the reaction Mo((CH3)3CN)(N(CH3)2)* → Mo((CH3)3CN)* + N(CH3)2* on Si-terminated tetragonal MoSi2(112) | rev-vdW-DF2 (remark: this method missed its lab check; only an estimate, as no saddle converged) | reaction barrier measured from the adsorbed reactant: 0.79 eV
Bi adsorbed on free-standing monolayer 1T-HfSe2 | rev-vdW-DF2 (remark: not checked against measurements) | ΔH_f (neutral, Δμ_Bi = 0, bulk Bi reference): 1.98 eV
gas-phase reaction Hf(OMe)3(OEt) → Hf(OMe)3 + OEt | a collision-limit estimate on r²SCAN-D4//PBE0-D3(BJ) (remark: not checked against measurements) | log10 of the upper limit to the high-pressure-limit rate constant (s⁻¹) at 200 °C: -29.7 | log10 of the upper limit to the high-pressure-limit rate constant (s⁻¹) at 300 °C: -20.7 | log10 of the upper limit to the high-pressure-limit rate constant (s⁻¹) at 400 °C: -14.4
AlCl3 adsorbed on AlN(0001), with NH2 on three in four of the top Al atoms and NH3 on the rest, coverage 1.00 per nm², intact | RPA@PBEsol//r²SCAN+rVV10 (remark: not checked against measurements; the slab has an unscreened polarization field; counts from the monomer, though the vapour can be largely dimers) | adsorbate binding energy E_b (more negative = stronger binding): -2.17 eV
CO2/α-Al2O3(0001) adsorption system, bare surface, molecular adsorbate, areal density 0.73 nm⁻² | r²SCAN+rVV10 | distortion energy of the surface on adsorption: 1.94 eV | distortion energy of the adsorbate, E_dist,ads: 2.47 eV | adsorbate-surface interaction energy relative to the deformed fragments: -5.97 eV | nonlocal dispersion component of E_ads: -0.20 eV | zero-point energy change upon adsorption (ΔZPE): 0.08 eV | highest harmonic wavenumber of the adsorbate: 1717 cm-1
Cl at the Σ5 (310)[001] symmetric tilt grain boundary of Cu (fcc), dopant on Cu site, 2.47 dopant atoms/nm² | LAK + Landauer transport (remark: the same calculation in r2SCAN missed its lab check on pure metals' clean boundaries) | ΔRA relative to the clean boundary: 0.394 fΩ m² | specific resistance: 0.552 fΩ m² | R̄: 38.7 % | area-normalised Landauer conductance, G/A: 0.7008 ×10¹⁵ S/m²
amorphous WO3 with an OH density of 4.1 nm⁻², as a model of native W oxide, reaction O-H* + MoOCl4 → O-MoCl4(OH)*, 1.46 nm² periodic slab, gas held at 10 Pa | transition-state theory on r²SCAN+rVV10 (remark: this method missed its lab check on sticking probabilities; one patch of a glass that a learned potential made; other bonds change too; the saddle may be that of another motion; with estimated vibrations) | lg(A/s⁻¹) for the forward reaction of the adsorbed reactant, T = 250 °C: 11.9 | log10 of the first-order rate constant for reaction of the adsorbed species, in s⁻¹, at 250 °C: 3.2
amorphous indium-zinc oxide (1:3 In:Zn), Zn atom (bonded to 4 O; 2.36 Å from the defect) at interstitial H (charge -1; as a hydroxyl; nearest metals In at 2.3 Å, Zn at 2.4 Å, Zn at 2.6 Å, In at 2.7 Å and Zn at 2.7 Å) | LAK on r²SCAN geometries (remark: such values missed their lab check; a learned potential made the glass; it may ionize in a larger cell; metals trap two of the electrons, and in HSE06 such forms are almost never as stable as charge +1) | ⁶⁷Zn C_Q: 17.8 MHz